First-principles data

compound  system  method  remark  result
SiF2I2 adsorbed on Si-terminated IrSi(011) (axes b < a < c)  -  optB88-vdW//rev-vdW-DF2  the same calculation in rev-vdW-DF2 missed its lab check  ΔE_ads (negative for stable adsorption) -0.73 eV; formation energy referenced to gas-phase HF, SiH₄, HI and H₂ -4.62 eV
aniline adsorbed on TiN(111), with a full layer of O in the places of the next N, and H on one O in three  coverage 1.08 per nm², intact  vdW-DF2  not checked against measurements; an idealized termination  binding energy to the surface (negative if bound) -0.80 eV
Mo(NMe2)4 adsorbed on amorphous Al2O3 with 7.2 OH per nm²  adsorbed as the whole molecule, 0.90 per square nanometre  HSE06-D3//r2SCAN+rVV10  not checked against measurements; one small patch, and a learned potential made the glass; the surface is metastable, as it has a lower form; at best metastable, as a reacted form is lower in r2SCAN+rVV10  binding energy to the surface (negative if bound) -1.41 eV
SiH₂Cl₂ adsorbed on NH₂/NH₃-terminated GaN(0001), 3 NH₂ and 1 NH₃ per 4 top Ga atoms  adsorbed as the whole molecule, 0.95 per square nanometre  r2SCAN+rVV10 in VASP  not checked against measurements; the slab has an unscreened polarization field  binding energy to the surface (negative if bound) -0.39 eV
Si(100)-(2×1) with one Cl on each dimer atom and adsorbed SiH₂  adsorbed as the whole molecule, 0.85 per square nanometre  ωB97M-V//r2SCAN+rVV10  not checked against measurements; at best metastable, as a reacted form is lower in r2SCAN+rVV10  binding energy to the surface (negative if bound) -0.87 eV
tBuOH adsorbed on Ru(0001), with a full layer of H in fcc hollows  coverage 0.99 per nm², intact  r2SCAN+rVV10  not checked against measurements  binding energy to the surface (negative if bound) -0.44 eV
BCl₃ adsorbed on the hydroxylated monoclinic ZrO₂ (1̄11) surface (4.5 bridging OH/nm²)  adsorbed as the whole molecule, 0.75 per square nanometre  HSE06-D3//r2SCAN+rVV10  not checked against measurements; a bond of the surface opens  binding energy to the surface (negative if bound) -2.87 eV
N₂H₄ adsorbate on a clean MgO(100) substrate  adsorbed as the whole molecule, 0.71 per square nanometre  RPBE-D3//r2SCAN+rVV10  -  binding energy to the surface (negative if bound) -0.87 eV
SiHMe3 adsorbed on bare β-Ga2O3(010)  adsorbed as the whole molecule, 0.73 per square nanometre  HSE06-D3//r2SCAN+rVV10  not checked against measurements; the surface is metastable, as it has a lower form; at best metastable, as a reacted form is lower in r2SCAN+rVV10  binding energy to the surface (negative if bound) -1.19 eV
adsorbed SiHF₃ on Si-terminated tetragonal MoSi₂(112)  -  optB88-vdW//rev-vdW-DF2  the same calculation in rev-vdW-DF2 missed its lab check  ΔE_ads (negative for stable adsorption) -0.29 eV; ΔE_f (vs. HF(g), SiH₄(g), H₂(g)) -4.36 eV
NMe3 adsorbed on β-Si3N4(0001) with 6.0 F and 6.0 NH per nm²  coverage 0.67 per nm², intact  r2SCAN+rVV10  not checked against measurements  binding energy to the surface (negative if bound) -0.54 eV
HfCp(NMe2)3 adsorbed on Si0.5Ge0.5(100)-(2×1), with one H on each dimer atom  coverage 0.82 per nm², intact  rev-vdW-DF2//r2SCAN+rVV10  not checked against measurements; one random arrangement of the alloy  binding energy to the surface (negative if bound) -0.62 eV
Ru(EtCp)2 adsorbed on amorphous SiO2 with 2.1 OSiMe3 and 2.1 OH per nm²  adsorbed as the whole molecule, 0.69 per square nanometre  ωB97M-V//r2SCAN+rVV10  not checked against measurements; one small patch, and a learned potential made the glass  binding energy to the surface (negative if bound) -0.94 eV
adsorbed CHF₃ on the clean (001) surface of C54-TiSi₂  adsorbed as the whole molecule, 0.64 per square nanometre  rev-vdW-DF2  not checked against measurements; the thin slab distorts; the surface is metastable, as it has a lower form  binding energy to the surface (negative if bound) -0.40 eV
BCl₃(ads) on Mo(111)  -  RPBE//rev-vdW-DF2  the same calculation in rev-vdW-DF2 missed its lab check  ΔE_ads (negative for stable adsorption) -1.54 eV; ΔE_f (vs. HCl(g), BH₃(g), H₂(g)) -3.67 eV
N₂O on pristine rutile-type TiO₂(110)  adsorbed as the whole molecule, 0.87 per square nanometre  rev-vdW-DF2//r2SCAN+rVV10  depends on the slab's thickness  binding energy to the surface (negative if bound) -0.39 eV
atomic O adsorbed on hydroxylated bixbyite Y2O3(111), with 3.1 bridging OH per nm²  surface concentration 0.52E14 cm-2  ωB97M-V//r2SCAN+rVV10  not checked against measurements; a bond of the surface opens  binding energy to the surface (negative if bound) -2.89 eV; adsorption energy relative to ½ O₂ -0.22 eV
AlMe3 adsorbed on bare In₀.₅Ga₀.₅As(110)  adsorbed as the whole molecule, 0.69 per square nanometre  HSE06-D3//r2SCAN+rVV10  the same calculation in r2SCAN+rVV10 missed its lab check; the alloy is an ordered stand-in; counts from the monomer, though the vapour can be largely dimers  binding energy to the surface (negative if bound) -1.47 eV
Co(acac)3 adsorbed on Co/Si-terminated CoSi(100) precovered with 15.4 Si per nm²  1.56 nm² cell, acac: acetylacetonate  r2SCAN+rVV10//rev-vdW-DF2  the same calculation in rev-vdW-DF2 missed its lab check on clean surfaces; the surface itself rearranges; the energy of spin polarization is rev-vdW-DF2's; the layer is metastable; the slab's lower magnetic state isn't used  ΔE_ads (negative for stable adsorption) -1.17 eV; change in E_ads with respect to the pristine surface (positive = less strongly bound) 1.38 eV
SiH(NMe2)3 adsorbed on chlorinated monoclinic HfO2(-111), with 2.3 terminal Cl and 6.9 bridging Cl per nm²  adsorbed as the whole molecule, 0.76 per square nanometre  r2SCAN+rVV10  not checked against measurements  binding energy to the surface (negative if bound) -0.66 eV
EtI adsorbed on bare Cu2O(111)  adsorbed as the whole molecule, 0.81 per square nanometre  HSE06-D3//r2SCAN+rVV10  not checked against measurements  binding energy to the surface (negative if bound) -1.53 eV
atomic F on the mono-H Ge(100) 2×1 dimer surface  surface concentration 0.78E14 cm-2  HSE06-D3//r2SCAN+rVV10  not checked against measurements; a bond of the surface opens  binding energy to the surface (negative if bound) -2.98 eV; adsorption energy relative to ½ F₂ -2.20 eV
OH/H:4H-SiC(0001), with each top-layer Si bonded to a single H  adsorbed as the whole molecule, 1.02 per square nanometre  r2SCAN+rVV10  not checked against measurements; a self-trapped state could be lower; the gap nearly closes, so it's sensitive to the cell and method; at best metastable, as a reacted form is lower in r2SCAN+rVV10  binding energy to the surface (negative if bound) -0.35 eV
atomic Cl adsorbed on Al-terminated θ-CuAl2(001) precovered with 2.7 Al per nm²  1.46 nm² surface supercell  RPBE//rev-vdW-DF2  the same calculation in rev-vdW-DF2 missed its lab check on clean surfaces  ΔE_ads (negative for stable adsorption) -3.91 eV; change in E_ads with respect to the pristine surface (positive = less strongly bound) -0.33 eV